crystal	system	functional	remark	⁸⁹Y isotropic hyperfine coupling constant [MHz]	axial component b of the ⁸⁹Y hyperfine tensor (where A∥ = a + 2b) [MHz]
cubic Y2O3	Hf dopant on an Y site neighboring a H interstitial, charge -1, spin 1/2, on the Y site with 6 O at a mean 2.28 Å, about C1 symmetry, nucleus: Y with 6 O at 2.23 to 2.45 Å, with the most spin	r2SCAN on HSE06 geometries	hardly checked against measurements for such a metal; the orbital term is left out, and may be large; the isotropic part lacks core polarization	-32.4	-3.96